Simulation summary

| compound | symmetry | system | functional | result |
|---|---|---|---|---|
| tetragonal La4YGa5 (101) | P4/mmm, No. 123 | 3.6 Å film | HSE12s | density of states within about 0.2 eV of the Fermi level 1.102 states/eV per atom |
| tetragonal La2CoPdC | P4/mmm, No. 123 | neutral La vacancy, 30-atom cell | DFT (PBEsol) | density of states within about 0.4 eV of the Fermi level 0.560 states/eV per atom |
| monoclinic Zr2Ta3Si4 | P21/c, No. 14 | neutral Si vacancy (next to 1 Si, 5 Ta and 3 Zr), 36-atom cell | DFT (r2SCAN) | mean outward shift of the defect site's first shell of neighbours -0.026 Å; largest shift of a host atom 0.134 Å |
| tetragonal ScFe4As2 (100) | P42/mnm, No. 136 | 3.5 Å film | DFT (LDA) | calculated band gap 0.00 eV |